DFT results

hexagonal TlY$_{2}$CsSe$_{4}$ (P-6m2), [0001] axis strained by +1%, remaining dimensions unchanged / M06-SX / computed band gap 2.54 eV
trigonal AlCdRbBr$_{6}$ (P312) / DFT (PBEsol) / VRH shear modulus G 6.02 GPa / E$_{Hill}$ 15.95 GPa / stiffness matrix element C11 32.20 GPa / stiffness matrix element C12 16.30 GPa / stiffness matrix element C13 9.93 GPa
ZnHgS2 (Pmn21), +1.5% biaxial strain in the (001) plane, other dimensions held / Stillinger-Weber (force field) (remark: without LO-TO splitting) / ω$_{max}$(Γ) 516 1/cm
VRhGe (F-43m), on the lattice of VCoGe / DFT (r2SCAN) / computed band gap 0.50 eV
tetragonal MoFr$_{2}$OBr$_{5}$ (I4mm), in the Fr$_{2}$MoOCl$_{5}$ lattice / DFT (r2SCAN) / computed band gap 1.20 eV
trigonal CdLiKS$_{2}$ (P3m1) / DFT (PBEsol) / V/N 22.7 Å^3/atom
rhombohedral SnPb$_{2}$Cl$_{6}$ (R-3m) / rev-vdW-DF2 / V/N 30.1 Å^3/atom
cubic CuRuHf$_{2}$ (Fm-3m), +0.8% uniaxial strain parallel to [110] / hybrid DFT (HSE06) / wavenumber of the lowest-lying optical phonon at the Brillouin zone centre (negative if imaginary) 115.8 1/cm
tetragonal Ba$_{2}$O (P4/nmm) / DFT (PBEsol) / V/N 39.4 Å^3/atom
tetragonal CuCr$_{2}$MnN (P4/mmm) / MACE-MPA-0 (machine-learned potential) / V/N 10.9 Å^3/atom
ordered HgGeP1.5As0.5 (C2) / DFT (PBEsol) / VRH shear modulus G 35.33 GPa / E$_{Hill}$ 90.93 GPa / Hill-averaged Poisson ratio 0.287 / longitudinal wave velocity of the polycrystalline aggregate 4.266 km/s / shear sound speed (polycrystalline) 2.332 km/s / elastic Debye temperature θ$_{D}$ 272.9 K
monoclinic In$_{2}$ScAg$_{3}$Te$_{6}$ (C2) / r²SCAN+D3(BJ) / E$_{form}$ -0.46 eV per atom
cubic RhAsSe (P2$_{1}$3), under biaxial strain of -1.5% in the (111) plane / PET-OMAD-S (machine-learned potential) / V/N 17.0 Å^3/atom
hexagonal RhCaP (P-6m2) / DFT (r2SCAN) / mean carrier speed at the Fermi energy 4.986 10⁵ m/s / Drude plasma energy ħω_p averaged over directions 5.932 eV / in-plane Drude plasma frequency 7.068 eV / ħω_p,c 2.374 eV / ρ$_{0λ}$ averaged over transport directions 9.803 10⁻¹⁶ Ω m² / resistivity–mean free path product in the basal plane 7.237 10⁻¹⁶ Ω m²
Na4BaP2 (R-3m) / B3PW91 / V/N 25.6 Å^3/atom
Ca3Ga2Sb4 (C2/c) / MACE-MPA-0 (machine-learned potential) / VRH shear modulus G 18.35 GPa / E$_{Hill}$ 46.59 GPa / Hill-averaged Poisson ratio 0.270 / longitudinal wave velocity of the polycrystalline aggregate 3.560 km/s / shear sound speed (polycrystalline) 2.000 km/s / elastic Debye temperature θ$_{D}$ 213.2 K